Crystal & Symmetry & System & Theory & Median mean free path of heat-carrying phonons [nm] & Median v$_g$ (heat carriers) [km s⁻¹] & Thermal-conductivity-weighted median phonon lifetime [ps] \\
\hline
Mg2ZnN2 & I4/mmm & at 600 K & r2SCAN meta-GGA & 13 & 4.2 & 3.1 \\
Co21Ga2B6 & Fm-3m & at 300 K & r2SCAN meta-GGA & 21 & 2.9 & 7.3 \\
Sr2InNbO6 & P21/c & at 600 K & r2SCAN meta-GGA & 9.7 & 3.0 & 2.9 \\
hexagonal Er$_3$BeCrS$_7$ & P6$_3$ & T = 600 K & r2SCAN meta-GGA & 15 & 2.4 & 4.9 \\
orthorhombic CsFe$_2$S$_3$ & Cmcm & T = 600 K & r²SCAN+rVV10 & 6.2 & 2.0 & 2.7 \\
cubic YOF & F-43m & at 600 K & r2SCAN meta-GGA & 9.0 & 3.8 & 2.1 \\
YPSe2S2 & P-1 & at 300 K & r²SCAN+rVV10 & 33 & 1.8 & 16 \\
langasite-type Ba$_3$Ga$_3$TaSi$_2$O$_{14}$ & - & T = 600 K & r2SCAN meta-GGA & 20 & 2.6 & 6.3 \\